Calculations on P21/c HfO2 with 3.12% of the cations replaced by Sr and 3.12% by Mo (no applied stress, one SQS realization with cell contents Hf30SrMoO64) with r2SCAN+rVV10 yield a mean Born charge of strontium of 2.63 e, a mean Born charge of hafnium of 5.17 e, a mean Born charge of molybdenum of 6.34 e and a mean Born charge of oxygen of -2.56 e. Calculations on monoclinic (P21/c) ZrO2 with Sr on 6.25% of the cation sites and W on 6.25% of the cation sites (stress-free, one quasi-random Zr28Sr2W2O64 cell) with r2SCAN+rVV10 yield a mean Born charge of strontium of 2.64 e, a mean Born charge of zirconium of 5.34 e, a mean Born charge of tungsten of 6.90 e and a mean Born charge of oxygen of -2.63 e.